Simulation summary

first activated complex formed as HF splits the titanium–oxygen bond of Ti(OH)<sub>3</sub>-OTi(OH)<sub>3</sub> (a cluster mimicking TiO<sub>2</sub>) in aqueous solution, 6 further explicit waters, etchant at 1 mol/L, a path on which the metal first binds the new group; at this point: Ti-F forms / ωB97M-V/SMD//B3LYP-D4 / Wiberg bond index of the Ti–O bond to the leaving group: 0.68 / intrinsic atomic orbital (IAO) charge on the Ti center: 1.49 e / IAO partial charge of the leaving oxygen atom: -0.68 e / Wiberg bond index (WBI) for the incipient Ti–F bond: 0.07